Within r2SCAN meta-GGA, CaNi2Al3 [Cmcm] (remark: metallic, and in good metals electrons carry most of the heat) is found to have a bulk over shear modulus of 1.92, a longitudinal sound speed of 6.22 km/s, a transverse sound speed of 3.45 km/s, a mean sound speed of 3.84 km/s, a Debye temperature of 449 K and a minimum lattice thermal conductivity of 1.1 W/(m K).

ZrOSe [P2_13] was studied in r2SCAN meta-GGA, where its bulk over shear modulus equals 2.43, its longitudinal sound speed equals 5.78 km/s, its transverse sound speed equals 2.98 km/s, its mean sound speed equals 3.34 km/s, its Debye temperature equals 389 K and its minimum lattice thermal conductivity equals 1.0 W/(m K).

NiSi3P4 [I-42m] was studied in r2SCAN meta-GGA, where its bulk over shear modulus equals 1.64, its longitudinal sound speed equals 8.10 km/s, its transverse sound speed equals 4.69 km/s, its mean sound speed equals 5.21 km/s, its Debye temperature equals 599 K and its minimum lattice thermal conductivity equals 1.5 W/(m K).

Ni2PdSn4 [R-3m] was studied in r2SCAN meta-GGA (remark: metallic, and in good metals electrons carry most of the heat), where its bulk over shear modulus equals 2.23, its longitudinal sound speed equals 4.51 km/s, its transverse sound speed equals 2.39 km/s, its mean sound speed equals 2.67 km/s, its Debye temperature equals 298 K and its minimum lattice thermal conductivity equals 0.72 W/(m K).

Within r2SCAN meta-GGA, La3Ni2In4 [C2/m] (remark: metallic, and in good metals electrons carry most of the heat) is found to have a bulk over shear modulus of 2.33, a longitudinal sound speed of 3.74 km/s, a transverse sound speed of 1.95 km/s, a mean sound speed of 2.18 km/s, a Debye temperature of 222 K and a minimum lattice thermal conductivity of 0.49 W/(m K).

Y2FeB10 [Pbam] was studied in r2SCAN meta-GGA (remark: metallic, and in good metals electrons carry most of the heat), where its bulk over shear modulus equals 1.50, its longitudinal sound speed equals 8.93 km/s, its transverse sound speed equals 5.31 km/s, its mean sound speed equals 5.88 km/s, its Debye temperature equals 817 K and its minimum lattice thermal conductivity equals 2.4 W/(m K).

Cs3PtH5 [P4/mbm] was studied in r2SCAN meta-GGA, where its bulk over shear modulus equals 2.74, its longitudinal sound speed equals 2.11 km/s, its transverse sound speed equals 1.04 km/s, its mean sound speed equals 1.17 km/s, its Debye temperature equals 123 K and its minimum lattice thermal conductivity equals 0.29 W/(m K).

Within r2SCAN meta-GGA, La2Pd6In [P-3m1] (remark: metallic, and in good metals electrons carry most of the heat) is found to have a bulk over shear modulus of 3.39, a longitudinal sound speed of 3.93 km/s, a transverse sound speed of 1.81 km/s, a mean sound speed of 2.04 km/s, a Debye temperature of 223 K and a minimum lattice thermal conductivity of 0.57 W/(m K).

Within r2SCAN+rVV10, CsSb [P2_12_12_1] is found to have a bulk over shear modulus of 2.68, a longitudinal sound speed of 2.15 km/s, a transverse sound speed of 1.07 km/s, a mean sound speed of 1.20 km/s, a Debye temperature of 100 K and a minimum lattice thermal conductivity of 0.19 W/(m K).

Within r2SCAN meta-GGA, NbPtGa [F-43m] is found to have a bulk over shear modulus of 2.44, a longitudinal sound speed of 5.09 km/s, a transverse sound speed of 2.62 km/s, a mean sound speed of 2.93 km/s, a Debye temperature of 332 K and a minimum lattice thermal conductivity of 0.83 W/(m K).

Within r2SCAN meta-GGA, Ba2Hf7O16 [R-3] is found to have a bulk over shear modulus of 2.18, a longitudinal sound speed of 5.89 km/s, a transverse sound speed of 3.14 km/s, a mean sound speed of 3.51 km/s, a Debye temperature of 445 K and a minimum lattice thermal conductivity of 1.2 W/(m K).

Within r2SCAN meta-GGA, α-MgSO4 is found to have a bulk over shear modulus of 1.38, a longitudinal sound speed of 7.07 km/s, a transverse sound speed of 4.29 km/s, a mean sound speed of 4.74 km/s, a Debye temperature of 634 K and a minimum lattice thermal conductivity of 1.8 W/(m K).

Ca2Pd2Sn3 [C2/m] was studied in r2SCAN meta-GGA (remark: metallic, and in good metals electrons carry most of the heat), where its bulk over shear modulus equals 2.33, its longitudinal sound speed equals 4.05 km/s, its transverse sound speed equals 2.12 km/s, its mean sound speed equals 2.37 km/s, its Debye temperature equals 247 K and its minimum lattice thermal conductivity equals 0.57 W/(m K).

Ba2Pt6GeAs [R-3m] was studied in r2SCAN meta-GGA (remark: metallic, and in good metals electrons carry most of the heat), where its bulk over shear modulus equals 3.90, its longitudinal sound speed equals 3.61 km/s, its transverse sound speed equals 1.58 km/s, its mean sound speed equals 1.78 km/s, its Debye temperature equals 190 K and its minimum lattice thermal conductivity equals 0.48 W/(m K).

Within r2SCAN meta-GGA, Pb2MgWO6 [Pnma] is found to have a bulk over shear modulus of 1.68, a longitudinal sound speed of 4.39 km/s, a transverse sound speed of 2.53 km/s, a mean sound speed of 2.81 km/s, a Debye temperature of 355 K and a minimum lattice thermal conductivity of 0.95 W/(m K).

Within r2SCAN+rVV10, Ag3TaTe4 [P-43m] is found to have a bulk over shear modulus of 2.14, a longitudinal sound speed of 2.36 km/s, a transverse sound speed of 1.27 km/s, a mean sound speed of 1.41 km/s, a Debye temperature of 132 K and a minimum lattice thermal conductivity of 0.27 W/(m K).